First-principles data

Task: estimate the HSE06 ΔSCF on r2SCAN+rVV10 geometries result for a surface Hf atom (bonded to 6 O, and to P of the adsorbate; 1.1 Å below the adsorbate-free surface's top heavy atom) beside intact adsorbed PH3 on bare (-111) surface of monoclinic HfO2 (coverage 0.76 per nm²) (remark: its lab check passed, but had no case like this; its calibration, in a metal, may not carry over; less sure for a transition metal in a compound).
Answer: Hf 4f7/2 core ionization energy (relative to the vacuum level of the surface with no adsorbate, calibrated using one experimental peak) 21.75 eV